Computed values

YCoFeGe2 [I-4m2] by MACE-MPA-0 (machine-learned potential) → softest optical mode frequency at q = 0 (negative if unstable) 91.89 cm⁻¹
Al$_2$Co$_4$Si$_3$Ge [Cm, monoclinic] by optPBE-vdW → computed bandgap 0.00 eV
Ta$_2$Li$_2$Se$_3$S [P3m1, trigonal] by DFT-PBEsol → direction-averaged hole mass m$_h$ (harmonic mean) 0.690 m_e, G$_{Hill}$ 55.50 GPa, Young's modulus (Voigt–Reuss–Hill average) 135.1 GPa, elastic stiffness constant C$_{11}$ 181.4 GPa, elastic stiffness constant C$_{12}$ 43.76 GPa
Ni$_4$PtCoMn$_6$ [Amm2, orthorhombic] by DFT-HSE06 → magnetic moment 2.42 μ_B/atom
Sc$_2$CdCs$_4$Cl$_{12}$ [R$\bar{3}$m, rhombohedral], +2.25% shear strain between [11-20] and [1-100] by PET-MAD-S 1.6 (machine-learned potential) → energy relative to the unstrained structure 0.644 meV per atom, σ$_{shear}$ 0.301 GPa
InGaAl2N4 [C2/m] by DFT-r2SCAN → computed direct gap E$_g$,dir 2.799 eV
PdFe$_2$B$_2$ [P4/mbm, tetragonal] by DFT-HSE06 → density of electronic states g(E) within roughly 0.2 eV on either side of the Fermi level 0.351 states/eV per atom, spin polarization near the Fermi level -53.84 %, maximum site-projected spin moment 2.874 Bohr magnetons
CaSnC2O6 [R-3], +3% biaxial strain in the (0001) plane by MGGAC → direction-averaged hole mass m$_h$ (harmonic mean) 2.816 m_e
NiS$_2$F$_2$ [C2/m, monoclinic] by r2SCAN+rVV10 → density of electronic states g(E) within roughly 0.2 eV on either side of the Fermi level 0.435 states/eV per atom, spin polarization near the Fermi level -47.91 %, maximum site-projected spin moment 1.693 Bohr magnetons
ZrScNO$_2$ [I2$_1$2$_1$2$_1$, orthorhombic], at 8 GPa by DFT-HSE06 → computed bandgap 3.43 eV
SnCoNi$_2$ [F$\bar{4}$3m, cubic] by SevenNet-0 (machine-learned potential) → elastic stiffness constant C$_{11}$ 133.3 GPa, elastic stiffness constant C$_{12}$ 162.6 GPa, elastic stiffness constant C$_{44}$ 57.86 GPa
FeZr$_2$Hf$_4$As$_2$ [Amm2, orthorhombic], -3% uniaxial strain along [010] by DFT (LDA) → density of electronic states g(E) within roughly 0.2 eV on either side of the Fermi level 0.958 states/eV per atom
Ag2O3 [Fdd2], +1.12% shear strain between [010] and [001] by DFT-PBEsol → energy relative to the unstrained structure 0.242 meV per atom, σ$_{shear}$ 0.560 GPa
Hg$_3$PbSTe$_3$ [Pmm2, orthorhombic] by DFT-PBEsol (remark: doubtful) → conduction-band effective mass 0.29 m_e
Au$_3$RhKC$_6$N$_6$ [P312, trigonal] by vdW-DF2 → density of electronic states g(E) within roughly 0.4 eV on either side of the Fermi level 0.170 states/eV per atom, spin polarization near the Fermi level 94.47 %, maximum site-projected spin moment 0.754 Bohr magnetons
Nb3Al2Mo4 [P-3m1], -3% uniaxial strain along [1-100] by DFT-HSE06 → average volume per atom 16.1 Å³/atom
Ca2ScAg4Ge3 [P-4m2] by DFT-PBEsol → E$_f$ -0.37 eV/atom
Mo$_2$GeSe$_6$ [C2/m, monoclinic] by r2SCAN+rVV10 → mean distance d$_{avg}$ of the 6 nearest atoms from the Ge site 2.524 Å
VNi$_2$PO$_7$ [Cm, monoclinic], spins up-up-down by DFT-r2SCAN → maximum site-projected spin moment 1.620 Bohr magnetons, relative energy E$_{rel}$ (ferromagnetic start = 0) -0.285 meV per Ni atom
PtY$_2$ [Pnma, orthorhombic], -1% biaxial strain in the (100) plane by DFT-PBEsol → computed bandgap 0.00 eV
Hf2TiIrO8 [C2/m] by DFT-r2SCAN → E$_f$ -2.93 eV/atom
IrBaNa$_2$O$_4$ [I$\bar{4}$m2, tetragonal] by SevenNet-0 (machine-learned potential) → E$_f$ -1.55 eV/atom
AuAg2Te2 [C2/m], +2.4% biaxial strain in the (010) plane by WC → reflectance (589 nm) 51.84 %, index of refraction at 589 nm 2.892, extinction coefficient k at 589 nm 2.978, index of refraction at 193 nm 1.219, extinction coefficient k at 193 nm 1.753
Pd$_2$Co$_2$Hf$_3$Si$_5$ [Pmm2, orthorhombic] by DFT-r2SCAN → average volume per atom 16.3 Å³/atom